Simulation summary

[r2SCAN+rVV10] KZnAs (P-6m2): Vzz(K) = -1.63 ×10²¹ V/m², K quadrupolar asymmetry parameter ηQ = 0.00, K quadrupolar coupling magnitude = 2.37 MHz, K NQR frequency ν_NQR (highest line) = 1.19 MHz, Vzz(Zn) = 12.7 ×10²¹ V/m², Zn quadrupolar asymmetry parameter ηQ = 0.00